Na2LaLuS4 (C2/m, No. 12) | DFT (PBE) | calculated minimum direct band gap 2.549 eV
Mg2AsI (R3m, No. 160), uniaxial strain ε = +3% along [11-20] | HSE06@PBE | calculated minimum direct band gap 1.363 eV
ScAlN2 (C2/m), -1.6% biaxial strain in the (010) plane | vdW-DF-cx | calculated minimum direct band gap 1.145 eV
Zn5SeTe4 (Imm2) | HSE06@PBE | calculated minimum direct band gap 1.876 eV
KZn2BO3Cl2 (R32, No. 155), (0001) biaxial strain, ε∥ = +1.6%, ε⊥ = 0 | HSE06@PBE | calculated minimum direct band gap 6.010 eV
InGa3Se4 (Cm, No. 8) | HSE06@PBE | calculated minimum direct band gap 1.408 eV
BaSnZr2O6 (Pmm2, No. 25), (001)-plane biaxial strain: +1% | PBE0@PBE | calculated minimum direct band gap 4.796 eV
titanium orthosilicate (TiSiO4) (C2, No. 5) | DFT (PBE) | calculated minimum direct band gap 3.850 eV
Mg3ZnO4 (Pmmm), -3% uniaxial strain along [100] | GW (G0W0 from PBE) | calculated minimum direct band gap 5.738 eV
ScGaAl2N4 (P2/m, No. 10) | DFT (PBE) | calculated minimum direct band gap 1.851 eV
Ba2TiSnO6 (Fm-3m), at 4 GPa | optB88-vdW | calculated minimum direct band gap 2.683 eV
MgGaAlSe4 (I-4, No. 82) | HSE06 hybrid DFT | calculated minimum direct band gap 3.344 eV